## cobalt aluminide in Pm-3m, free-standing [111] nanowire (d = 0.42 nm), modeled as a periodic Al3Co3 cell of 6 atoms
RPBE on rescaled PBEsol geometries results
largest atomic magnetic moment: 1.13 μB
lowest atomic magnetic moment (negative if opposed to the largest): -0.05 μB
net sum of the atomic magnetic moments (per 6-atom cell): 3.24 μB

## ruthenium in P6_3/mmc, unsupported (10-10) film with a thickness of 0.7 nm, made, 6-atomic-layer film, two Ru-terminated surfaces, each with a first interlayer distance of 0.78 Å as cleaved, 8.7 N adatoms per nm² in an ordered array on the upper one
RPBE on rescaled r2SCAN geometries results
remark: functionals differ widely on its moments
largest atomic magnetic moment: 0.32 μB
lowest atomic magnetic moment (negative if opposed to the largest): -0.01 μB
net sum of the atomic magnetic moments (per 7-atom cell): 0.43 μB

## niobium in Im-3m, free-standing [111] nanowire (d = 1.73 nm), 37 atoms per period
RPBE on rescaled r2SCAN geometries results
remark: functionals differ widely on its moments; its moments gain little, and may vanish with more k-points
largest atomic magnetic moment: 0.00 μB

## cobalt in P6_3/mmc, decohesion at a (0001) layer of zirconium atoms substituting for cobalt, zirconium sheet concentration 4.78/nm², equivalent to 1 in every 4 primitive planar cells, neutral supercell, split at an interlayer distance of 1.98 Å
DFT (PBEsol) results
largest atomic magnetic moment (at a rigid opening of 0.25 Å): 1.68 μB
largest atomic magnetic moment (at a rigid opening of 0.45 Å): 1.74 μB
largest atomic magnetic moment (at a rigid opening of 0.58 Å): 1.76 μB
largest atomic magnetic moment (at a rigid opening of 0.65 Å): 1.77 μB
largest atomic magnetic moment (at a rigid opening of 0.9 Å): 1.80 μB
largest atomic magnetic moment (at a rigid opening of 1.4 Å): 1.81 μB

## cobalt monosilicide in P2_13, unsupported (100) film with a thickness of 0.22 nm, made, 4 atomic planes, top and bottom Co/Si-terminated and truncated 0.87 Å above the next Co/Si plane
RPBE on rescaled r2SCAN geometries results
remark: the relaxation wasn't fully converged; functionals differ widely on its moments
largest atomic magnetic moment: 0.69 μB
lowest atomic magnetic moment (negative if opposed to the largest): -0.03 μB
net sum of the atomic magnetic moments (per 4-atom cell): 1.32 μB

## molybdenum disilicide in I4/mmm, free-standing [100] nanowire (d = 1.65 nm), modeled as a periodic Mo17Si34 cell of 51 atoms
r2SCAN meta-GGA results
remark: magnetic here, unlike the bulk, perhaps spuriously; functionals differ widely on its moments; its moments gain little, and may vanish with more k-points; another spin state competes
largest atomic magnetic moment: 0.67 μB
lowest atomic magnetic moment (negative if opposed to the largest): -0.02 μB
net sum of the atomic magnetic moments (per 51-atom cell): 1.40 μB

## rhodium metal in Fm-3m, unsupported (100) film with a thickness of 0.19 nm, made, thickness of 1 atomic plane
RPBE on rescaled r2SCAN geometries results
largest atomic magnetic moment: 1.42 μB
net sum of the atomic magnetic moments (per 1-atom cell): 1.42 μB

## TaP in I41md, free-standing 0.98 nm diameter [100] nanowire, 16 atoms per repeat, as Ta8P8
RPBE on rescaled r2SCAN geometries results
largest atomic magnetic moment: 0.37 μB
lowest atomic magnetic moment (negative if opposed to the largest): -0.02 μB
net sum of the atomic magnetic moments (per 16-atom cell): 0.60 μB

## RuAl in Pm-3m, cleavage on the (111) plane, cut between atomic planes 0.86 Å apart, with Ru outermost on one side and Al on the other
r2SCAN meta-GGA results
remark: r2SCAN probably overstates the clean faces' magnetism
largest atomic magnetic moment (rigidly separated, far apart): 1.27 μB

## IrAl in Pm-3m, free-standing [110] nanowire (d = 1.21 nm), modeled as a periodic Al18Ir18 cell of 36 atoms
RPBE on rescaled r2SCAN geometries results
remark: functionals differ widely on its moments
largest atomic magnetic moment: 0.21 μB
lowest atomic magnetic moment (negative if opposed to the largest): 0.00 μB
net sum of the atomic magnetic moments (per 36-atom cell): 0.83 μB

## tantalum arsenide in I4_1md, unsupported (100) film with a thickness of 1.21 nm, made, number of atomic layers N = 7
RPBE on rescaled r2SCAN geometries results
remark: functionals differ widely on its moments
largest atomic magnetic moment: 0.07 μB
lowest atomic magnetic moment (negative if opposed to the largest): -0.02 μB
net sum of the atomic magnetic moments (per 28-atom cell): 0.16 μB

## IrSi in Pnma, free-standing 0.74 nm diameter [010] nanowire, 10 atoms per repeat, as Ir5Si5
PBEsol on rescaled r2SCAN geometries results
remark: functionals differ widely on its moments; its moments gain little, and may vanish with more k-points
largest atomic magnetic moment: 0.00 μB